{"compound": "NbB2", "space_group": "I41/amd", "method": "r²SCAN", "bulk modulus B [GPa]": 301}
{"compound": "tetragonal H2 La1 Rh1", "space_group": "P4/mmm, #123", "method": "r²SCAN", "volume per atom [Å^3/atom]": 13}
{"compound": "hexagonal Mg1 P1 Pd1", "space_group": "P-62m, #189", "method": "r²SCAN", "calculated band gap [eV]": 0.0}
{"compound": "trigonal Cr1 La1 O6 Pt1", "space_group": "P-31c, #163", "method": "r²SCAN", "main component Vzz of the EFG tensor at La [×10²¹ V/m²]": -4.59, "La-site field-gradient asymmetry parameter": 0.00, "magnitude of the La quadrupole coupling constant [MHz]": 22.9, "highest zero-field quadrupole resonance frequency of the La nuclei [MHz]": 4.90, "main component Vzz of the EFG tensor at Cr [×10²¹ V/m²]": -5.84, "Cr-site field-gradient asymmetry parameter": 0.00}
{"compound": "tetragonal Ag4 Mg1 Zn2", "space_group": "I4/mmm, #139", "method": "r²SCAN", "nearest-neighbour Zn–Zn distance [Å]": 2.64, "nearest-neighbour Ag–Ag distance [Å]": 2.76, "Mg–Ag nearest-neighbor distance [Å]": 2.83}
{"compound": "AgBi2SbO6", "space_group": "R3", "method": "r²SCAN", "electron DOS mass mde [m0]": 5.4, "effective conduction band density of states (300 K) [cm⁻³]": 3.1e+20, "ΔE to next CB [eV]": 0.57, "hole effective mass [m0]": 4.5, "mh* (DOS) [m0]": 17, "VB effective density of states at 300 K [cm⁻³]": 1.8e+21}
{"compound": "B20 PtAl", "space_group": "P213, #198", "method": "r²SCAN", "DOS at the Fermi level [per eV per atom]": 0.14}
{"compound": "Mg2ZnAs2", "space_group": "Ibam", "method": "r²SCAN", "bulk modulus B [GPa]": 64}
{"compound": "tetragonal Ga1 Pd1 Ta1", "space_group": "I4mm, #107", "method": "r²SCAN", "Re εr at 633 nm wavelength": 7.1, "dielectric loss factor ε″ at 633 nm wavelength": 19}
{"compound": "monoclinic Bi7 Cs3 Se12", "space_group": "Cm, #8", "method": "r2SCAN+rVV10 shifted to the HSE06 gap", "n(589 nm) at 26° from c": 3.76, "refractive index along the b axis at 589 nm": 4.55, "589 nm refractive index along an indicatrix axis inclined at 44° to a": 4.85}
{"compound": "rhombohedral H1 P1 Sr1", "space_group": "R3m, #160", "method": "r²SCAN", "calculated band gap [eV]": 1.1}
{"compound": "monoclinic Ag1 Cl6 Nb1", "space_group": "C2/m, #12", "method": "r2SCAN + SOC", "spin-orbit-induced spin splitting in the valence band [meV]": 0.00, "valence-band linear Rashba/Dresselhaus spin-splitting coefficient [eV Å]": 0.00, "spin splitting ΔCB [meV]": 0.00, "spin-splitting parameter α of the conduction band [eV Å]": 0.00}